Computed values

LaScP2 (P4/mmm) | WC (remark: doubtful: it includes the strain energy of another functional's geometry) | ΔH_mix relative to LaP (Fm-3m) and ScP (Fm-3m) 188.9 meV/atom